{"formula": "CoSc6Te5", "sg": "C2/m", "xc": "r²SCAN+rVV10", "calculated energy band gap [eV]": 0.00}
{"formula": "Ca2MgIr2Sn3", "sg": "Cm", "xc": "DFT-HSE06", "calculated energy band gap [eV]": 0.00}
{"formula": "AcScTeO6", "sg": "P312", "xc": "DFT-HSE06", "calculated energy band gap [eV]": 4.79}
{"formula": "chalcopyrite NaPN2", "sg": "I-42d", "xc": "GW (G0W0@r²SCAN)", "calculated energy band gap [eV]": 7.10}